When the reaction HfCp2NCl* → HfCp2N* + Cl* on Hf/N-terminated HfN(100) is calculated with rev-vdW-DF2, the Hf-Cl bond length in the transition state (breaking bond) is 3.23 Å, the ν‡ (magnitude of the imaginary frequency, fixed slab) is 102 1/cm, the net Bader charge on the adsorbate in the activated complex is -1.44 e and the ZPE correction to E_a,fwd is -0.04 eV.